Simulation summary

| Compound | System | Theory | Remark | Result |
|---|---|---|---|---|
| gaseous VO(OMe)2 | name: dimethoxooxovanadium | binary-encounter-Bethe (BEB) theory on Hartree-Fock orbitals with an ωB97M-V threshold | not checked against measurements; its ionization threshold is unsure | Maxwellian-averaged ionization rate coefficient at an electron temperature of 2 eV 1.8e-16 m³/s; Maxwellian-averaged ionization rate coefficient at an electron temperature of 3 eV 1.6e-15 m³/s; Maxwellian-averaged ionization rate coefficient at an electron temperature of 5 eV 1.2e-14 m³/s |
| gaseous P(tBu)Cl2 | name: (tert-butyl)dichlorophosphine | binary-encounter-Bethe (BEB) theory on G0W0 levels//ωB97X-D3(BJ) | not checked against measurements | Maxwellian-averaged ionization rate coefficient at an electron temperature of 2 eV 4.6e-16 m³/s; Maxwellian-averaged ionization rate coefficient at an electron temperature of 3 eV 4.1e-15 m³/s; Maxwellian-averaged ionization rate coefficient at an electron temperature of 5 eV 2.9e-14 m³/s; Maxwellian-averaged ionization rate coefficient at an electron temperature of 10 eV 1.5e-13 m³/s |
| gaseous Cl2 | name: chlorine | binary-encounter-Bethe (BEB) theory on G0W0 levels//ωB97X-D3(BJ) | not checked against measurements | Maxwellian-averaged ionization rate coefficient at an electron temperature of 2 eV 1.1e-16 m³/s; Maxwellian-averaged ionization rate coefficient at an electron temperature of 3 eV 1.1e-15 m³/s; Maxwellian-averaged ionization rate coefficient at an electron temperature of 5 eV 8.1e-15 m³/s; Maxwellian-averaged ionization rate coefficient at an electron temperature of 10 eV 4.6e-14 m³/s |
| gaseous Al(acac)2 | name: bis(acetylacetonato)aluminium | binary-encounter-Bethe (BEB) theory on G0W0 levels//ωB97X-D3(BJ) | not checked against measurements | Maxwellian-averaged ionization rate coefficient at an electron temperature of 2 eV 2.3e-15 m³/s; Maxwellian-averaged ionization rate coefficient at an electron temperature of 3 eV 1.1e-14 m³/s; Maxwellian-averaged ionization rate coefficient at an electron temperature of 5 eV 5.2e-14 m³/s; Maxwellian-averaged ionization rate coefficient at an electron temperature of 10 eV 2.4e-13 m³/s |
| gaseous GeH3(hmds) | name: (bis(trimethylsilyl)amino)germane | binary-encounter-Bethe (BEB) theory on G0W0 levels//ωB97X-D3(BJ) | not checked against measurements | Maxwellian-averaged ionization rate coefficient at an electron temperature of 2 eV 7.4e-16 m³/s; Maxwellian-averaged ionization rate coefficient at an electron temperature of 3 eV 6.5e-15 m³/s; Maxwellian-averaged ionization rate coefficient at an electron temperature of 5 eV 4.5e-14 m³/s; Maxwellian-averaged ionization rate coefficient at an electron temperature of 10 eV 2.4e-13 m³/s |
| gaseous BMe2(NiPr2) | name: (diisopropylamino)dimethylborane | binary-encounter-Bethe (BEB) theory on Hartree-Fock orbitals with an ωB97M-V threshold | not checked against measurements | Maxwellian-averaged ionization rate coefficient at an electron temperature of 2 eV 4.5e-16 m³/s; Maxwellian-averaged ionization rate coefficient at an electron temperature of 3 eV 3.8e-15 m³/s; Maxwellian-averaged ionization rate coefficient at an electron temperature of 5 eV 2.8e-14 m³/s; Maxwellian-averaged ionization rate coefficient at an electron temperature of 10 eV 1.6e-13 m³/s |
| gaseous AlH2(OtBu) | name: (tert-butoxo)dihydridoaluminium | binary-encounter-Bethe (BEB) theory on G0W0 levels//ωB97X-D3(BJ) | not checked against measurements | Maxwellian-averaged ionization rate coefficient at an electron temperature of 2 eV 2.9e-16 m³/s; Maxwellian-averaged ionization rate coefficient at an electron temperature of 3 eV 2.8e-15 m³/s; Maxwellian-averaged ionization rate coefficient at an electron temperature of 5 eV 2e-14 m³/s; Maxwellian-averaged ionization rate coefficient at an electron temperature of 10 eV 1.1e-13 m³/s |
| gaseous AlH(AsH3) | name: (arsine)hydridoaluminium | binary-encounter-Bethe (BEB) theory on G0W0 levels//ωB97X-D3(BJ) | not checked against measurements | Maxwellian-averaged ionization rate coefficient at an electron temperature of 2 eV 1.3e-15 m³/s; Maxwellian-averaged ionization rate coefficient at an electron temperature of 3 eV 6.7e-15 m³/s; Maxwellian-averaged ionization rate coefficient at an electron temperature of 5 eV 2.9e-14 m³/s; Maxwellian-averaged ionization rate coefficient at an electron temperature of 10 eV 1.1e-13 m³/s |
| gaseous Cu(acac)(NMe3) | name: (acetylacetonato)(trimethylamine)copper | binary-encounter-Bethe (BEB) theory on G0W0 levels//ωB97X-D3(BJ) | not checked against measurements | Maxwellian-averaged ionization rate coefficient at an electron temperature of 2 eV 1.2e-15 m³/s; Maxwellian-averaged ionization rate coefficient at an electron temperature of 3 eV 7.7e-15 m³/s; Maxwellian-averaged ionization rate coefficient at an electron temperature of 5 eV 4.4e-14 m³/s; Maxwellian-averaged ionization rate coefficient at an electron temperature of 10 eV 2.2e-13 m³/s |
| gaseous NbO(OH)2 | name: dihydroxooxoniobium | binary-encounter-Bethe (BEB) theory on G0W0 levels//ωB97X-D3(BJ) | not checked against measurements | Maxwellian-averaged ionization rate coefficient at an electron temperature of 2 eV 3.3e-16 m³/s; Maxwellian-averaged ionization rate coefficient at an electron temperature of 3 eV 2.3e-15 m³/s; Maxwellian-averaged ionization rate coefficient at an electron temperature of 5 eV 1.4e-14 m³/s; Maxwellian-averaged ionization rate coefficient at an electron temperature of 10 eV 7.1e-14 m³/s |
| gaseous CoCp(CO)(OH2) | name: aqua(carbonyl)(cyclopentadienyl)cobalt | binary-encounter-Bethe (BEB) theory on Hartree-Fock orbitals with an ωB97M-V threshold | not checked against measurements; its ionization threshold is unsure; a ground state's spin is unsure | Maxwellian-averaged ionization rate coefficient at an electron temperature of 2 eV 1.3e-15 m³/s; Maxwellian-averaged ionization rate coefficient at an electron temperature of 3 eV 6.3e-15 m³/s; Maxwellian-averaged ionization rate coefficient at an electron temperature of 5 eV 2.9e-14 m³/s; Maxwellian-averaged ionization rate coefficient at an electron temperature of 10 eV 1.3e-13 m³/s |
| gaseous TiCl4(OMe2) | name: tetrachloro(dimethyl ether)titanium | binary-encounter-Bethe (BEB) theory on G0W0 levels//ωB97X-D3(BJ) | not checked against measurements | Maxwellian-averaged ionization rate coefficient at an electron temperature of 2 eV 4.4e-16 m³/s; Maxwellian-averaged ionization rate coefficient at an electron temperature of 3 eV 4.3e-15 m³/s; Maxwellian-averaged ionization rate coefficient at an electron temperature of 5 eV 3.1e-14 m³/s; Maxwellian-averaged ionization rate coefficient at an electron temperature of 10 eV 1.7e-13 m³/s |
| gaseous Ta(O)H(OiPr)2 | name: hydridodiisopropoxooxotantalum | binary-encounter-Bethe (BEB) theory on G0W0 levels//ωB97X-D3(BJ) | not checked against measurements | Maxwellian-averaged ionization rate coefficient at an electron temperature of 2 eV 4.1e-16 m³/s; Maxwellian-averaged ionization rate coefficient at an electron temperature of 3 eV 4e-15 m³/s; Maxwellian-averaged ionization rate coefficient at an electron temperature of 5 eV 3e-14 m³/s; Maxwellian-averaged ionization rate coefficient at an electron temperature of 10 eV 1.7e-13 m³/s |
| gaseous Sc(NH2)(OEt)2 | name: amidodiethoxoscandium | binary-encounter-Bethe (BEB) theory on Hartree-Fock orbitals with an ωB97M-V threshold | not checked against measurements | Maxwellian-averaged ionization rate coefficient at an electron temperature of 2 eV 4.2e-16 m³/s; Maxwellian-averaged ionization rate coefficient at an electron temperature of 3 eV 3.4e-15 m³/s; Maxwellian-averaged ionization rate coefficient at an electron temperature of 5 eV 2.3e-14 m³/s; Maxwellian-averaged ionization rate coefficient at an electron temperature of 10 eV 1.3e-13 m³/s |
| gaseous RuO2F2 | name: difluorodioxoruthenium | binary-encounter-Bethe (BEB) theory on G0W0 levels//ωB97X-D3(BJ) | not checked against measurements | Maxwellian-averaged ionization rate coefficient at an electron temperature of 2 eV 5.6e-17 m³/s; Maxwellian-averaged ionization rate coefficient at an electron temperature of 3 eV 7.1e-16 m³/s; Maxwellian-averaged ionization rate coefficient at an electron temperature of 5 eV 6.7e-15 m³/s; Maxwellian-averaged ionization rate coefficient at an electron temperature of 10 eV 4.6e-14 m³/s |
| gaseous GeCl2(NCMe) | name: (acetonitrile)dichlorogermanium | binary-encounter-Bethe (BEB) theory on G0W0 levels//ωB97X-D3(BJ) | not checked against measurements | Maxwellian-averaged ionization rate coefficient at an electron temperature of 2 eV 5.7e-16 m³/s; Maxwellian-averaged ionization rate coefficient at an electron temperature of 3 eV 4.5e-15 m³/s; Maxwellian-averaged ionization rate coefficient at an electron temperature of 5 eV 2.7e-14 m³/s; Maxwellian-averaged ionization rate coefficient at an electron temperature of 10 eV 1.3e-13 m³/s |
| gaseous AlMe2(NEtMe) | name: (ethylmethylamido)dimethylaluminium | binary-encounter-Bethe (BEB) theory on G0W0 levels//ωB97X-D3(BJ) | not checked against measurements | Maxwellian-averaged ionization rate coefficient at an electron temperature of 2 eV 6.1e-16 m³/s; Maxwellian-averaged ionization rate coefficient at an electron temperature of 3 eV 4.7e-15 m³/s; Maxwellian-averaged ionization rate coefficient at an electron temperature of 5 eV 3e-14 m³/s; Maxwellian-averaged ionization rate coefficient at an electron temperature of 10 eV 1.5e-13 m³/s |
| gaseous Ir(MeCp)(C2H4) | name: (ethylene)(methylcyclopentadienyl)iridium | binary-encounter-Bethe (BEB) theory on G0W0 levels//ωB97X-D3(BJ) | not checked against measurements | Maxwellian-averaged ionization rate coefficient at an electron temperature of 2 eV 2.2e-15 m³/s; Maxwellian-averaged ionization rate coefficient at an electron temperature of 3 eV 1.2e-14 m³/s; Maxwellian-averaged ionization rate coefficient at an electron temperature of 5 eV 5.7e-14 m³/s; Maxwellian-averaged ionization rate coefficient at an electron temperature of 10 eV 2.4e-13 m³/s |
| gaseous ScO(OH) | name: hydroxooxoscandium | binary-encounter-Bethe (BEB) theory on Hartree-Fock orbitals with an ωB97M-V threshold | not checked against measurements | Maxwellian-averaged ionization rate coefficient at an electron temperature of 2 eV 2.4e-16 m³/s; Maxwellian-averaged ionization rate coefficient at an electron temperature of 3 eV 1.9e-15 m³/s |
| gaseous SiMe(OEt)3 | name: triethoxy(methyl)silane | binary-encounter-Bethe (BEB) theory on G0W0 levels//ωB97X-D3(BJ) | not checked against measurements | Maxwellian-averaged ionization rate coefficient at an electron temperature of 2 eV 4.2e-16 m³/s; Maxwellian-averaged ionization rate coefficient at an electron temperature of 3 eV 4.1e-15 m³/s; Maxwellian-averaged ionization rate coefficient at an electron temperature of 5 eV 3.1e-14 m³/s; Maxwellian-averaged ionization rate coefficient at an electron temperature of 10 eV 1.8e-13 m³/s |
| gaseous PCl2(NCO) | name: dichloro(isocyanato)phosphine | binary-encounter-Bethe (BEB) theory on G0W0 levels//ωB97X-D3(BJ) | not checked against measurements | Maxwellian-averaged ionization rate coefficient at an electron temperature of 2 eV 2.4e-16 m³/s; Maxwellian-averaged ionization rate coefficient at an electron temperature of 3 eV 2.3e-15 m³/s; Maxwellian-averaged ionization rate coefficient at an electron temperature of 5 eV 1.6e-14 m³/s; Maxwellian-averaged ionization rate coefficient at an electron temperature of 10 eV 9.2e-14 m³/s |
| gaseous RuH(CO)3 | name: tricarbonylhydridoruthenium | binary-encounter-Bethe (BEB) theory on G0W0 levels//ωB97X-D3(BJ) | not checked against measurements | Maxwellian-averaged ionization rate coefficient at an electron temperature of 2 eV 5.2e-16 m³/s; Maxwellian-averaged ionization rate coefficient at an electron temperature of 3 eV 3.6e-15 m³/s; Maxwellian-averaged ionization rate coefficient at an electron temperature of 5 eV 2.1e-14 m³/s; Maxwellian-averaged ionization rate coefficient at an electron temperature of 10 eV 1e-13 m³/s |
| gaseous ScCl3(NMe3) | name: trichloro(trimethylamine)scandium | binary-encounter-Bethe (BEB) theory on Hartree-Fock orbitals with an ωB97M-V threshold | not checked against measurements | Maxwellian-averaged ionization rate coefficient at an electron temperature of 2 eV 3.2e-16 m³/s; Maxwellian-averaged ionization rate coefficient at an electron temperature of 3 eV 3.3e-15 m³/s; Maxwellian-averaged ionization rate coefficient at an electron temperature of 5 eV 2.5e-14 m³/s; Maxwellian-averaged ionization rate coefficient at an electron temperature of 10 eV 1.4e-13 m³/s |
| gaseous PH(NHMe)2 | name: bis(methylamino)phosphine | binary-encounter-Bethe (BEB) theory on G0W0 levels//ωB97X-D3(BJ) | not checked against measurements | Maxwellian-averaged ionization rate coefficient at an electron temperature of 2 eV 5.8e-16 m³/s; Maxwellian-averaged ionization rate coefficient at an electron temperature of 3 eV 4e-15 m³/s; Maxwellian-averaged ionization rate coefficient at an electron temperature of 5 eV 2.3e-14 m³/s; Maxwellian-averaged ionization rate coefficient at an electron temperature of 10 eV 1.1e-13 m³/s |